Computed values

Compound & Method & Result \\
\hline
the gas-phase ligand exchange NbH2F3 + AlH3 → NbH3F2 + AlH2F & ωB97X-D3(BJ) & d(Nb-F) for the reacting bond of reactant 1 1.86 Å; Mayer bond order of the reacting Nb-F bond in the first reactant 0.97; atomic charge of Nb in the first reactant from Hirshfeld population analysis 0.95 e; length of the reacting Al–H bond in the second reactant 1.59 Å; MBO of the reacting Al–H bond in reactant 2 0.95; aluminum partial charge in reactant 2 (Hirshfeld scheme) 0.49 e \\
gas-phase formation of NbCl$_{3}$F$_{2}$ and HF from NbCl$_{2}$F$_{3}$ and HCl by protonolysis & ωB97X-D3(BJ) & d(Nb-F) for the reacting bond of reactant 1 1.86 Å; Mayer bond order of the reacting Nb-F bond in the first reactant 0.96; atomic charge of Nb in the first reactant from Hirshfeld population analysis 0.96 e; length of the reacting H–Cl bond in the second reactant 1.28 Å; MBO of the reacting H–Cl bond in reactant 2 0.99 \\